First-principles data

C$_{14}$H$_{15}$N$_{3}$OS$_{2}$ (space group P-1) by DFT-HSE06 → computed band gap 3.7 eV
SrPt4Ge2 (space group P42/mnm) by DFT-r2SCAN → states at Fermi level with spin-orbit coupling 0.39 per eV per atom
MgGa2Se4 (space group I-42m) by r2SCAN+rVV10 → hole mass (in the ab plane) 0.62 m_e, hole mass (along c) 1.6 m_e
PtIn2Bi2Se2 (space group C2/m) by r2SCAN+rVV10 → shear modulus 21.7 GPa, Young's modulus 57.7 GPa, Poisson ratio 0.33, density 8.96 g/cm³, hydrostatic bulk modulus 54.2 GPa, universal anisotropy index 1.2
AlO$_{7}$RbSe$_{2}$ (space group R-3m) by r2SCAN shifted to the HSE06 gap → refractive index at 589 nm (across c) 1.72, refractive index at 589 nm (along c) 1.64
intermetallic LaYPdPt (space group Amm2) by DFT-r2SCAN → states at the Fermi level 0.63 per eV per atom
intermetallic LaCoAl$_{2}$ (space group Cmcm) by DFT-r2SCAN → mean Bader charge (La) 1.16 e, mean Bader charge (Co) -2.78 e, mean Bader charge (Al) 0.81 e
Pd8Pt2In (space group C2/m) by DFT-r2SCAN → absorption of a small sphere in water (400 to 700 nm) 16 μm²/μm³, absorption of a small sphere in water (700 to 1350 nm) 2.9 μm²/μm³
SrPdO$_{3}$ (strontium palladium oxide) (space group R-3c) by DFT-r2SCAN → electrons per atom (filled shells, Pd 4d) 7.9, band centre from the valence band top (filled shells, Pd 4d) -3.84 eV, electrons per atom (filled shells, O 2p) 5.0, band centre from the valence band top (filled shells, O 2p) -2.46 eV
intermetallic Ag$_{5}$Zn$_{2}$Sn (space group I4/mmm) by DFT-r2SCAN → states at the Fermi level 0.26 per eV per atom
YAuS$_{2}$ (yttrium gold sulfide) (space group Pnma) by DFT-r2SCAN → computed least direct gap 2.40 eV, computed band gap with spin-orbit coupling 2.32 eV
Ru$_{4}$ZnSi$_{3}$ (ruthenium zinc silicide) (space group P4/mmm) by DFT-r2SCAN → resistivity times mean free path along worst axis 10.2 ×10⁻¹⁶ Ω m²
Ag3Sc3HfS8 (space group C2/m) by DFT-r2SCAN → mean electron mass 0.97 m_e
Ca$_{2}$GaSi$_{3}$ (calcium gallium silicide) (space group Imm2) by DFT-r2SCAN → width of hyperbolic range 0.00 eV, mean interband ε2 from 800 to 2500 nm 25
intermetallic Zr$_{3}$CoRh$_{2}$ (space group Cmmm) by DFT-r2SCAN → states at the Fermi level per eV per atom of its element (Zr 4d) 0.62, states at the Fermi level per eV per atom of its element (Co 3d) 0.23, states at the Fermi level per eV per atom of its element (Rh 4d) 0.55
TlPbBiCl$_{6}$ (thallium lead bismuth chloride) (space group P-31c) by r2SCAN+rVV10 shifted to the HSE06 gap → refractive index at long wavelengths 1.99, electronic permittivity 3.97, refractive index at 589 nm 2.07, birefringence at long wavelengths 0.033, birefringence at 589 nm 0.034, Abbe number 18
Ag$_{2}$CuFeF$_{7}$ (silver copper iron fluoride) (space group C2/c) by r2SCAN+U → largest spin moment within a sphere 4.04 μB, mean spin splitting in the top 1 eV of filled states 0.008 eV, mean spin splitting in the bottom 1 eV of empty states 0.010 eV, best other order less best altermagnet 0.5 meV per magnetic atom
Fr2MoO2S2 (space group C2/c) by r2SCAN+rVV10 → volume 29 Å³/atom
MnFeI4 (space group P-42c) by r2SCAN+U+rVV10 → magnetisation 0.051 T
KO$_{8}$S$_{2}$Sc (space group C2/m) by DFT-r2SCAN → volume 15 Å³/atom
Sc$_{3}$Hf$_{2}$ZrN$_{6}$ (scandium hafnium zirconium nitride) (space group C2/m) by DFT-r2SCAN → wavelength (dip in reflectance) 480 nm, reflectance (dip in reflectance) 1 %
intermetallic Sr$_{3}$ScZn$_{4}$ (space group P4/mmm) by DFT-r2SCAN → interband ε2 (3 eV) 6.4, interband ε2 (5 eV) 4.5
Cl$_{7}$In$_{3}$O (space group P3m1) by r2SCAN+rVV10 → volume 24 Å³/atom
MgCu8Ga3 (space group P3m1) by DFT-r2SCAN → permittivity at 633 nm (ε1) -22, permittivity at 633 nm (ε2) 23
Sr2MnHfO6 (space group Fm-3m) by r2SCAN+U → nearest neighbours (Mn–O) 1.90 Å, nearest neighbours (Hf–O) 2.05 Å, nearest neighbours (Sr–O) 2.79 Å
RbNaSrCl$_{4}$ (rubidium sodium strontium chloride) (space group P2$_{1}$/m) by r2SCAN+rVV10 → hole mass (along b) 0.87 m_e, hole mass (at 16° from [10−1]) 20 m_e, hole mass (at 20° from the normal to the bc plane) 29 m_e
K$_{2}$MnCl$_{6}$ (potassium manganese chloride) (space group Fm-3m) by DFT-HSE06 → computed least direct gap 2.03 eV
ordered Pd$_{2}$Sb$_{0.5}$P$_{0.5}$ (space group Cmc2$_{1}$) by DFT-r2SCAN → electrons per atom (filled shells, Pd 4d) 9.2, band centre from the Fermi level (filled shells, Pd 4d) -3.49 eV, electrons per atom (filled shells, Sb 5s) 1.6, band centre from the Fermi level (filled shells, Sb 5s) -10.01 eV, electrons per atom (filled shells, Sb 5p) 3.3, band centre from the Fermi level (filled shells, Sb 5p) -4.12 eV
RbBaTaO$_{4}$ (rubidium barium tantalum oxide) (space group P2$_{1}$/m) by r2SCAN+rVV10 → computed band gap 4.2 eV
Na$_{3}$La$_{2}$NpSe$_{6}$ (sodium lanthanum neptunium selenide) (space group C2/m) by r2SCAN+rVV10 → volume 28 Å³/atom
BrCuI (space group P2$_{1}$/c) by r2SCAN+U+rVV10 → computed band gap with spin-orbit coupling 0.00 eV
Na$_{6}$MgH$_{8}$ (sodium magnesium hydride) (space group Fm-3m) by DFT-r2SCAN → nearest neighbours (Mg–H) 2.01 Å, nearest neighbours (Na–H) 2.35 Å